{"formula": "zinc-blende InP", "sg": "F-43m", "case": "Si on In's site", "xc": "r2SCAN+rVV10 with HSE06 band edges", "remark": "further charges may be stable", "transition level above valence band (+1/0) [eV]": 1.41, "transition level below conduction band (+1/0) [eV]": 0.01, "observed": "InP (F-43m): defect level below the conduction band = 0.007 eV (for Si, donor, In site)"}
{"formula": "monoclinic Ca4SiN4", "sg": "P2_1/c, #14", "case": "N vacancy (V_N), site 4e at 0.4 0.53 0.6", "xc": "r2SCAN with HSE06 band edges", "remark": "further charges may be stable", "transition level above valence band (+3/+2) [eV]": 0.35, "transition level below conduction band (+3/+2) [eV]": 2.11, "transition level above valence band (+2/+1) [eV]": 1.18, "transition level below conduction band (+2/+1) [eV]": 1.28}
{"formula": "monoclinic HfZrO4 (HZO)", "sg": "Pc, #7", "case": "complex formed by Al substituting for Zr and Si substituting for Hf (Al_Zr–Si_Hf), an ordered alloy", "xc": "HSE06 hybrid DFT", "remark": "the host may rearrange around Al_Zr–Si_Hf(+1)", "transition level above valence band (+1/0) [eV]": 0.95, "transition level below conduction band (+1/0) [eV]": 4.63}
{"formula": "hexagonal lanthanum oxide", "case": "complex formed by F substituting for O and the La vacancy (F_O–V_La)", "xc": "r2SCAN meta-GGA", "remark": "F_O–v_La can rearrange into a lower defect", "transition level above valence band (-2/-3) [eV]": 4.39, "transition level above valence band (-3/-4) [eV]": 4.45}